First-principles data

Sr3GeO (Pnma); r2SCAN+rVV10; net spin moment: 0.00 μB/atom